First-principles data

## Tm3N2 (P-3m1), (10-11) surface
r²SCAN+rVV10 results
specific surface energy: 1.64 J m-2

## α-GeTe, (123̄2) surface
r²SCAN+rVV10 results
specific surface energy: 0.46 J m-2

## MgGa₂GeN₄ (Pmn2₁), (210) surface
DFT (r2SCAN) results
specific surface energy: 1.89 J m-2

## Ni2TiAl (Fm-3m), (110) surface, no spin
DFT (r2SCAN) results
specific surface energy: 1.98 J m-2

## orthorhombic SrSnO3 (Pnma), (010) surface
r²SCAN+rVV10 results
specific surface energy: 1.52 J m-2

## Ce₃GeO₈ (I4̄2m), (213) surface
DFT (r2SCAN) results
specific surface energy: 1.12 J m-2

## La₃IrPt (C2/m), (201) surface
DFT (r2SCAN) results
specific surface energy: 0.84 J m-2

## Ti₅Al₂C₃ MAX phase, (101̄1) surface
DFT (PBEsol) results
specific surface energy: 2.43 J m-2

## Cu₅Si₂ (Cmcm), (151) surface
DFT (r2SCAN) results
specific surface energy: 1.06 J m-2

## K₄Na₂Si₆O₁₅ (C2/c), (201) surface
DFT (r2SCAN) results
specific surface energy: 0.80 J m-2

## La₄O₄S₃ (Amm2), (102) surface
r²SCAN+rVV10 results
remark: may be polar
specific surface energy: 1.03 J m-2

## tsumoite (BiTe), (0001) surface
optB86b-vdW results
specific surface energy: 0.19 J m-2

## Co₃Ni (P6₃/mmc), (202̄1) surface
DFT (r2SCAN) results
specific surface energy: 2.57 J m-2

## Sm₂FeIr₃ (R3̄m), (112̄3) surface
DFT (r2SCAN) results
specific surface energy: 1.87 J m-2

## Ti₇V(CO₃)₁₆ (P1̄), (011̄) surface
DFT (r2SCAN) results
specific surface energy: 0.79 J m-2

## LiInSi₂O₆ pyroxene, (110) surface
DFT (r2SCAN) results
specific surface energy: 0.98 J m-2

## YMg₂Cu₉ (P6₃/mmc), (101̄1) surface
DFT (r2SCAN) results
specific surface energy: 1.48 J m-2

## Mg₄Cd₁₁BeTe₁₆ (I4̄2m), (101) surface
DFT (r2SCAN) results
specific surface energy: 0.30 J m-2

## Ta5W4 (I4/mmm), (211) surface
DFT (r2SCAN) results
specific surface energy: 3.32 J m-2

## Ni₂ZnP (Pnma), (001) surface, no spin
DFT (r2SCAN) results
specific surface energy: 1.33 J m-2

## ordered InAs₀.₅P₀.₅ (I4̄2d), (101) surface
r²SCAN+rVV10 results
specific surface energy: 0.97 J m-2

## Ba5Sb2O2 (Ima2), (010) surface
DFT (r2SCAN) results
specific surface energy: 0.47 J m-2

## Hf₆In₂N (P3̄m1), (0001) surface
DFT (r2SCAN) results
specific surface energy: 1.83 J m-2

## AgCdBr₃ (P2₁), (101) surface
r²SCAN+D4 results
specific surface energy: 0.12 J m-2